Tl<sub>4</sub>CePu<sub>3</sub>Se<sub>8</sub> (#166); r2SCAN+rVV10; magnitude of the spin contribution to the cerium magnetic moment in the presence of SOC 1.00 μB; magnitude of the spin contribution to the plutonium magnetic moment in the presence of SOC 4.66 μB